Computed values

Crystal  Space group  Case  Method  Remark  Lattice contribution to the thermal conductivity at 300 K with 1 × 10¹⁷ defects per cm³ [W/m·K]  Phononic thermal conductivity at 300 K with 1 × 10¹⁸ defects per cubic centimeter [W/m·K]  Phonon contribution to the thermal conductivity at 300 K with 1 × 10¹⁹ defects per cm³ [W/m·K]  k_ph (300 K, defect conc. 1e20 cm⁻³) [W/m·K]  Phononic thermal conductivity at 300 K with 1 × 10²¹ defects per cubic centimetre [W/m·K]
4H-SiC  P63mc  interstitial Li, 4H polytype, charge +1, no free-carrier scattering, averaged over directions  HSE06 (partly with r2SCAN force constants) + T-matrix and Boltzmann transport  the same calculation in r2SCAN missed its lab check on dopants that give free carriers; the defect's scattering is probably a little low  471  470  458  384  224